Computed values

Compound, Symmetry, System, Functional, Remark, Mean phonon-defect scattering rate τ⁻¹ at a frequency of 2 THz [ns⁻¹], Mean phonon-defect scattering rate τ⁻¹ at a frequency of 3 THz [ns⁻¹], Mean phonon-defect scattering rate τ⁻¹ at a frequency of 4 THz [ns⁻¹], Mean phonon-defect scattering rate τ⁻¹ at a frequency of 6 THz [ns⁻¹], Mean phonon-defect scattering rate τ⁻¹ at a frequency of 8 THz [ns⁻¹], Mean phonon-defect scattering rate τ⁻¹ at a frequency of 12 THz [ns⁻¹]
4H-carborundum, #186, "Sr substitutional on Si, 4H polytype, quasi-cubic (k) Si site, charge -2, no free-carrier scattering, 1e20 defects/cm³", PBEsol (partly with r2SCAN force constants) + T-matrix and Boltzmann transport, "the same calculation in r2SCAN missed its lab check on dopants that give free carriers; the defect's scattering is probably a little low; from a small supercell, whose images affect the defect strongly", 4.2, 860, 85, 70, 130, 110